{"formula": "HfCr2TiN2", "sg": "Pm", "xc": "DFT-PBEsol", "smallest first-neighbour distance of chromium [Å]": 1.942, "distance from Cr to its farthest first-shell neighbor [Å]": 1.972}
{"formula": "W5Mo3", "sg": "P4/mmm", "xc": "HSEsol", "G_VRH [GPa]": 164.4, "aggregate Young's modulus Y (VRH) [GPa]": 423.1, "C11 [GPa]": 599.5, "C12 [GPa]": 191.9, "C13 [GPa]": 198.7, "C33 [GPa]": 595.1}
{"formula": "hcp Sc", "xc": "hybrid DFT (HSE06)", "D(E) averaged from about 0.4 eV below to about 0.4 eV above EF [states/eV per atom]": 1.322}
{"formula": "Ga1 Li1 Pt1 Ti1", "sg": "P42/mmc", "xc": "DFT (r2SCAN)", "V/N [Å^3/atom]": 14.5}
{"formula": "Pd2 Si1", "sg": "I4/mmm", "case": "+1.12% shear strain between [100] and [001]", "xc": "WC", "remark": "doubtful", "mean carrier speed at the Fermi energy [10⁵ m/s]": 7.950}
{"formula": "Ga4Al4Sb5As3", "sg": "P3m1", "xc": "DFT-PBEsol", "calculated band gap [eV]": 0.00}
{"formula": "ordered Na2Al0.5Ga0.5F5", "sg": "C2/m", "xc": "DFT (r2SCAN)", "V/N [Å^3/atom]": 12.4}
{"formula": "ordered GaTe0.5Se0.5", "sg": "P63mc", "xc": "SCAN+rVV10", "V/N [Å^3/atom]": 27.4}
{"formula": "CrFe4Rh", "sg": "F-43m", "case": "+2.25% biaxial strain in the (001) plane, other dimensions held", "xc": "DFT (r2SCAN)", "D(E) averaged from about 0.2 eV below to about 0.2 eV above EF [states/eV per atom]": 0.988, "spin polarization ratio near the Fermi energy [%]": 53.35, "largest local spin magnetic moment μ_spin [μB]": 3.283}
{"formula": "CS2", "sg": "Pnma", "xc": "r2SCAN+D3(BJ)", "calculated band gap [eV]": 3.09}
{"formula": "Co1 N5 Zr4", "sg": "I4/m", "case": "spins ferromagnetic", "xc": "DFT (r2SCAN)", "cell length a [Å]": 7.185, "unit cell dimension c [Å]": 4.527, "crystal density [g cm⁻³]": 7.019, "mean nearest-neighbor separation [Å]": 2.233}
{"formula": "ordered In0.75Ga0.25S", "sg": "Cm", "case": "+2% biaxial strain in the (100) plane, other dimensions held", "xc": "r2SCAN+D3(BJ)", "conduction-band effective mass [m0]": 0.18}
{"formula": "Al6 La1 Mn1", "sg": "P4/mmm", "case": "spins alternating (100) planes", "xc": "MS-B86bl", "remark": "doubtful: it includes the strain energy of another functional's geometry", "total energy relative to the ferromagnetically initialized calculation [meV per Mn atom]": 78.87}
{"formula": "H6 Pd1 Rb2", "sg": "Fm-3m", "case": "-0.5% biaxial strain in the (001) plane", "xc": "vdW-DF-C09", "calculated direct band gap [eV]": 3.755}
{"formula": "Bi5 Ge1 S4", "sg": "I4/m", "xc": "SevenNet-l3i5 (machine-learned potential)", "bulk modulus [GPa]": 55}
{"formula": "CsIF6", "sg": "R-3", "xc": "DFT (LDA)", "calculated direct band gap [eV]": 3.975}